Computed values

4H-SiC, Ga dopant on a Si site paired with H in an interstitial position, lowest-energy configuration for each charge state / hybrid DFT (HSE06) (remark: the pair may not be bound; its two charges lie on unlike sites or axes; it may have changed its form; not checked against measurements) / Fermi level above E_V at which the stable charge state changes between 0 and -2, with +2% biaxial strain in the (001) plane 2.512 eV
Q³ α-cristobalite SiO2(101) surface (4.9 SiOH nm⁻²), band of the Si-O stretch of OH bonded to Si (mixed with the bend of OH bonded to Si; motion of the slab's own bonds; 7 modes per cell) at the reacting site before the step O-SiMe3* + Al2Me6 → O-Al2Me5* + SiMe4 (earlier: SiMe3(NMe2) binds at O-H and loses NMe2 as HNMe2), 1.6 nm² per periodic cell / rev-vdW-DF2 (remark: not checked against measurements) / infrared intensity per cell for polarization perpendicular to the surface 490 km/mol
amorphous In-Ga-Zn oxide (In:Ga:Zn = 1:3:2), O atom (neighbours Ga at 1.88 Å (which has 4 O), Zn at 1.99 Å (4 O), Zn at 2.08 Å (5 O), Zn at 2.20 Å (4 O); 2.79 Å from the defect) at an O vacancy (charge 0; the missing O was bonded to 2 In and 2 Zn; nearest metals Zn at 1.4 Å, In at 1.8 Å, Zn at 2.3 Å, In at 3.1 Å and Zn at 3.2 Å) / DFT (r2SCAN) (remark: such values missed their lab check; a learned potential made the glass) / ¹⁷O quadrupolar coupling constant C_Q 3.70 MHz / EFG asymmetry parameter η 0.63
β-Si3N4(0001) at surface densities of 6.0 F nm⁻² and 6.0 NH nm⁻², etch step (*N)SiF3 + H(g) → *N• + SiHF3(g) (H• breaking the last Si-N back bond, from the Si side; once the site has reacted with 2 HF), A_cell = 1.50 nm² / r²SCAN+rVV10 (remark: charges from the smooth valence density) / Bader charge of the reacting Si atom at the transition state 3.16 e / Bader charge of the reacting N atom at the transition state -1.86 e / Bader charge of the reacting H atom at the transition state -0.45 e
amorphous In-Ga-Zn-O (In:Ga:Zn = 2:1:2), 28 Zn atoms, undefected host, quenched structure no. 5 / DFT (r2SCAN) (remark: such values missed their lab check; a learned potential made the glass) / ⁶⁷Zn C_Q magnitude averaged over all sites 20.8 MHz / average absolute nuclear quadrupole coupling constant (C_Q) of ⁶⁷Zn for the 23 sites with 4-fold oxygen coordination 22.2 MHz / average absolute nuclear quadrupole coupling constant (C_Q) of ⁶⁷Zn for the 5 sites with 5-fold oxygen coordination 14.2 MHz
Mg diffusion along the coincidence interface of Cu(001) with TiN(001), coincidence-site match of 13:9 surface cells, θ = 33.7°, TiN strain 1.5%, 1.5% / RPBE (remark: the same calculation in r2SCAN missed its lab check; an idealized interface) / E_m of the substitutional Mg–Cu vacancy pair along [110] 0.93 eV / E_m of the substitutional Mg–Cu vacancy pair along [-110] 0.93 eV / E_m(Mg_i) along [110], interstitial or interstitialcy 1.48 eV / E_m(Mg_i) along [-110], interstitial or interstitialcy 1.48 eV
amorphous In-Ga-Zn-O (In:Ga:Zn = 2:1:3), Zn atom (bonded to 4 O; 3.31 Å from the defect) at an O vacancy holding one H (charge -1; as H on metal; the missing O was bonded to 1 Ga and 3 Zn; nearest metals Ga at 1.8 Å, Zn at 1.9 Å, Zn at 2.5 Å, Zn at 2.9 Å and Zn at 3.3 Å) / HSE06 on r²SCAN geometries (remark: such values missed their lab check; a learned potential made the glass; it may ionize in a larger cell; metals trap two of the electrons, and in HSE06 such forms are almost never as stable as charge +1; the sign means little, as η is near 1) / C_Q(⁶⁷Zn) 18.3 MHz
bixbyite Y2O3, Hf dopant on an Y site paired with H in an interstitial position, charge +1, spin 1/2, on the Y site with 6 O at a mean 2.28 Å, about C1 symmetry, nucleus: O with 4 Y at 2.27 to 2.33 Å and 1 H at 2.38 Å, 2.38 Å from the atom with the most spin / r²SCAN on HSE06 geometries (remark: this charge is never the stable one) / oxygen-17 quadrupole coupling constant (QCC) -1.42 MHz / Voronoi spin population of the atom 0.097 electrons
Be-doped GaSb (F-43m, 6.25% of Ga sites substituted, 1.1×10²¹ cm⁻³), periodic doping, neutral charge state, lattice vectors held at pristine r2SCAN+rVV10 values, SOC off / DFT (r2SCAN) (remark: the same calculation in HSE06 missed its lab check) / computed host band gap change from the same number of free holes alone (jellium countercharge, no dopant atoms) 0.001 eV / optical band gap widening (undoped host, same hole concentration, jellium background) 0.710 eV / conductivity effective mass of the undoped host with an equal hole concentration in jellium 0.350 m_0 / unscreened plasma energy of the pristine host with as many holes and a uniform compensating background charge 2.08 eV
a-Al2O3 (7.2 F/nm²), C atom (bonded to H, 2 C and Mg; C-C 1.40 to 1.43 Å, C-Mg 2.42 Å) of intact adsorbed MgCp2, areal coverage of 0.90 per square nanometer / r²SCAN on r²SCAN+rVV10 geometries (remark: one small patch, and a learned potential made the glass; the surface is metastable, as it has a lower form; partly dissociated, with a bond stretched by over 18%; a bond of the surface opens) / Q_Bader of C (ground state) -0.23 e / QTAIM charge of C in the presence of the core hole, including the hole's charge -1.34 e / core-hole-induced increase in the adsorbate's Bader electron count (overestimates CT) 0.10
amorphous In-Zn mixed oxide with a molar In-to-Zn ratio of 5:1, In atom (bonded to 5 O; 3.08 Å from the defect) at an O vacancy holding one H (charge -1; as H on metal; the missing O was bonded to 3 In; nearest metals In at 1.8 Å, In at 2.1 Å, In at 2.4 Å, In at 3.4 Å and In at 3.6 Å) / HSE06 on r²SCAN geometries (remark: such values missed their lab check, which had only other elements; a learned potential made the glass; it may ionize in a larger cell; metals trap two of the electrons, and in HSE06 such forms are almost never as stable as charge +1) / QCC C_Q for In-115 -166 MHz
adsorbate-free Pt(111) surface, ordered monolayer of the alcohol C12H26O (R-OH → RO* + ½ H2, R = dodecyl), 5 molecules/nm², 1 per cell / r²SCAN+rVV10 on rev-vdW-DF2 geometries (remark: not checked against measurements) / grafting energy per molecule from the vapour onto the ungrafted surface (favourable when negative) -0.64 eV / bare-substrate work function 5.84 eV
amorphous In-Ga-Zn-O (In:Ga:Zn = 3:2:1), O atom (bonded to 3 In and 1 Ga; 2.84 Å from the defect) at an O vacancy holding two H (charge 0; as two H on metals; the missing O was bonded to 3 In and 1 Ga; nearest metals In at 2.1 Å, Ga at 2.2 Å, In at 2.4 Å, In at 2.4 Å and Ga at 3.7 Å) / HSE06 on r²SCAN geometries (remark: such values missed their lab check; a learned potential made the glass; the sign means little, as η is near 1) / ¹⁷O quadrupolar coupling constant C_Q -2.00 MHz
amorphous In-Ga-Zn oxide (In:Ga:Zn = 1:2:1), Ga atom (bonded to 5 O; 2.56 Å from the defect) at an O vacancy (charge 0; the missing O was bonded to 1 In and 3 Ga; nearest metals Ga at 1.4 Å, In at 2.0 Å, Ga at 2.3 Å, Ga at 2.6 Å and Ga at 3.5 Å) / HSE06 on r²SCAN geometries (remark: such values missed their lab check; a learned potential made the glass) / ⁷¹Ga NMR quadrupolar coupling parameter C_Q 14.8 MHz
HfO2 (Pca21), Lu on Hf's site, charge +1, spin 1, about C1 symmetry, nucleus: O with 3 Hf at 2.07 to 2.17 Å, 2.73 Å from the atom with the most spin / PBEsol on HSE06 geometries (remark: a lower, rearranged state exists; the electron may be partly the host's own) / a_iso(¹⁷O) -2.36 MHz / anisotropic ¹⁷O hyperfine coupling constant b (A∥ = a + 2b) -5.67 MHz / oxygen-17 quadrupole coupling constant (QCC) 0.77 MHz / Voronoi spin population of the atom 0.072 electrons
GaN (#186), calcium on the gallium site at the undissociated basal-plane screw dislocation, Burgers vector 1/3⟨11-20⟩, line along ⟨11-20⟩, core structure: shuffle set, in the middle of a six-membered ring, one defect per 12.7 Å of line / DFT (r2SCAN) / shortest interatomic distance from Ca in the bulk crystal (charge state -1) 2.22 Å / Löwdin charge of Ca in the bulk, charge state -1 1.83 e
water attack on cluster-modeled WO3 (WO2(OH)-OWO2OH) with W-O bond rupture in aqueous solution, model with 3 extra explicit waters, bond hydrolysis in pure water / ωB97M-V/SMD//B3LYP-D4 (remark: this method missed its lab check; includes the metal's uptake of water; the metal may hold too few waters; forms with a further bridge, which can be much lower, were left out) / reactant complex (RC) electronic energy relative to infinitely separated reactants -113.9 kJ/mol / ZPE-uncorrected electronic energy of the W–O scission saddle point relative to the separated-reactant limit -78.6 kJ/mol / ΔE_el(separated reactants → product complex) -79.4 kJ/mol
amorphous Ga-Zn oxide (Ga:Zn = 1:2), O atom (neighbours Zn at 1.93 Å (which has 4 O), Zn at 1.94 Å (4 O), Zn at 1.96 Å (4 O), Zn at 2.05 Å (5 O); 2.56 Å from the defect) at an O vacancy (charge 0; the missing O was bonded to 1 Ga and 3 Zn; nearest metals Ga at 1.4 Å, Zn at 1.6 Å, Zn at 2.2 Å, Zn at 2.3 Å and Zn at 3.2 Å) / r²SCAN with a full core hole (remark: such values missed their lab check; a learned potential made the glass) / O K-edge absorption onset shift relative to the same atom without the defect -0.11 eV / O K-edge XAS spectral centroid relative to that of the same atom in the absence of the defect -0.15 eV
the reaction Si2Cl6* → SiCl2SiCl3* + Cl* on Si-terminated Mo3Si(110) precovered with 7.4 Cl per nm², 1.35 nm² cell / r²SCAN+rVV10//rev-vdW-DF2 (remark: the same calculation in rev-vdW-DF2 missed its lab check on clean surfaces' barriers; the barrier may be too high, as the path starts above the reactants' lowest state; the layer rearranges into a higher form than its reference, and a lower one may exist; it binds differently on the clean surface; the clean surface's value is doubtful) / transition-state destabilisation relative to the clean surface, both energies referenced to the gas (positive = less stable) 2.50 eV
adsorbate-free Ta(110) surface, ordered monolayer of the alkyne C20H38 (R-C≡CH → RCC* + ½ H2, R = octadecyl), 4.35 molecules/nm², 1 per cell / BEEF-vdW on rev-vdW-DF2 geometries (remark: not checked against measurements) / grafting energy per molecule from the vapour onto the ungrafted surface (favourable when negative) -4.86 eV / bare-substrate work function 5.01 eV
surface-hydroxylated m-ZrO2(-111) (4.5 OH_br/nm²), C atom (bonded to O and W; one of 6 alike) of intact adsorbed W(CO)6, areal coverage of 0.75 per square nanometer / r²SCAN on r²SCAN+rVV10 geometries / Q_Bader of C (ground state) 0.89 e / max–min spread in initial-state C 1s chemical shifts among like atoms 0.18 eV
C diffusion along the coherent interface of Ir(111) with Ru(0001), matched at 1:1 surface cells, rotated by 0°, Ru strained by 0.5% and 0.5% / DFT (r2SCAN) (remark: this method missed its lab check; an idealized interface) / Arrhenius activation energy for diffusion along [-101], including any point-defect formation term 1.29 eV / Arrhenius activation energy for diffusion along [1-21], including any point-defect formation term 1.29 eV / activation energy difference relative to bulk diffusion, along the easiest direction -0.26 eV / segregation-corrected activation energy difference, Q_gb + E_seg − Q_bulk (easiest direction) -0.75 eV
a free-standing (001) film of 6 cation layers cut from monoclinic (P21/c) Hf0.5Zr0.5O2, Hf and Zr in alternate planes, with 4 H2O taken up on each face per 27 Å² cell / HSE06 on r²SCAN+rVV10 geometries (remark: not checked against measurements; some molecules are loosely bound and turn easily; sensitive to the arrangement of H; the k-mesh can miss a band edge) / bulk-referenced electron affinity (lower-vacuum-level side) 2.01 eV
Ru (#194), random distribution of Ar on the Ru sublattice, 3.1 defects per 100 lattice sites / r²SCAN on PBEsol geometries / density of states at the Fermi level 0.80 states/(eV atom)
Si0.5Ge0.5(100) with each dimer bearing OH at its Si end and H at its Ge end, on alternating sides from dimer to dimer along the row, band of the Ge-H stretch of GeH bonded to Ge and two Si (one mode per cell) at the reacting site before the step O-H* + SiMe3(NMe2) → O-SiMe3* + HNMe2, 1.2 nm² per periodic cell / DFT-PBEsol (remark: not checked against measurements; one random arrangement of the alloy; rough, from few k-points) / I_IR per cell (in-plane, x + y) 45 km/mol
amorphous In-Ga mixed oxide with a molar In-to-Ga ratio of 2:1, O atom (bonded to 4 In; 3.13 Å from the defect) at interstitial H (charge -1; as a hydroxyl; nearest metals Ga at 2.6 Å, In at 2.7 Å, In at 2.7 Å, In at 2.8 Å and Ga at 3.0 Å) / LAK on r²SCAN geometries (remark: such values missed their lab check; a learned potential made the glass; it may ionize in a larger cell; metals trap two of the electrons, and in HSE06 such forms are almost never as stable as charge +1) / ¹⁷O quadrupolar coupling constant C_Q 2.82 MHz
protonolysis reaction TiHCl3(g) + H2(g) → TiH2Cl2(g) + HCl(g) / collision-limit rate theory on ωB97M-V//ωB97X-D3(BJ) (remark: this method missed its lab check on rates; no saddle was found, and the real rate may be far lower) / log10 per-collision reaction probability (upper bound, 100 °C, high-pressure limit) -23.6 / log10 per-collision reaction probability (upper bound, 200 °C, high-pressure limit) -18.4 / log10 per-collision reaction probability (upper bound, 300 °C, high-pressure limit) -15.0 / log10 per-collision reaction probability (upper bound, 400 °C, high-pressure limit) -12.7
Ge vacancy near the interface of HfO2/SiO2 on Si0.75Ge0.25(001) strained in-plane to Si, depth 1.7 Å in Si0.75Ge0.25 from interface 4, the lower (001) Si0.75Ge0.25 face in contact with SiO2, bonded to 4 Si / HISS (remark: one site in one model; one charge is only metastable; the defect moves or rebonds away from this site; its rebonding leaves an atom further out short of a bond; not converged with the cell's size; the same calculation in HSE06 missed its lab check) / Fermi level position above the Si0.75Ge0.25 VBM where the stable charge state changes between +2 and +1 -0.29 eV
Zr (P63/mmc), interstitial Ir / PBEsol on r²SCAN geometries (remark: not checked against measurements) / heat of solution of Ir from bulk iridium 0.28 eV
As dangling bond (backed by one As, one Ga and one In) with added SH near the interface of Al2O3 on As-terminated In0.5Ga0.5As(001), 1.3 Å inside In0.5Ga0.5As from interface 2, where its bottom As-terminated (001) surface meets Al2O3 / hybrid DFT (HSE06) (remark: one site in one model; the passivant doesn't stay bonded at the defect; the defect moves or rebonds away from this site; its depth differs with its charge) / net spin magnetic moment in charge state -2 0.00 μB
amorphous Ga-Zn mixed oxide with a molar Ga-to-Zn ratio of 1:1, O atom (neighbours Ga at 1.83 Å (which has 4 O), Ga at 1.90 Å (4 O), Ga at 1.93 Å (5 O)), undefected host, quenched structure no. 7 / DFT (r2SCAN) (remark: not checked against measurements; a learned potential made the glass) / initial-state O 1s core-level binding energy shift relative to the O average in the defect-free film 0.28 eV
gaseous Pt(CO)3(PMe3)⁻, doublet, in loosely held pieces, anion of: tricarbonyl(trimethylphosphine)platinum / ωB97X-D3(BJ) / shortest Pt–C distance 1.907 Å / R_Pt–P 4.695 Å